DFT results

At the HSE06+D3(BJ) level, 1T-niobium diselenide [P3̄m1] shows an electronic DOS in a window of about ±0.4 eV centered on the Fermi energy of 0.433 states/eV per atom.